formula & symmetry & theory & formation energy per atom [eV/atom] \\
\hline
scandium hafnium nitride (Sc4HfN5) & Immm, orthorhombic & r²SCAN & -2.19 \\
Tl2SeBr4 & I4/mmm & HSEsol & -0.55 \\
La9ErO15 & P1 & HSE & -3.52 \\
Ho-Sn-Bi compound HoSnBi & Cmcm, orthorhombic & r²SCAN+rVV10 & -0.67 \\
scandium sulfide (Sc4S3) & Pm-3m, cubic & r²SCAN & -1.75 \\
actinium antimonide (AcSb) & Fm-3m, cubic & r²SCAN & -1.52 \\
Sc-Pt-Sn compound ScPt6Sn & P4/mmm, tetragonal & r²SCAN & -0.77 \\
Hf2SiN & P63/mmc & r²SCAN & -1.18 \\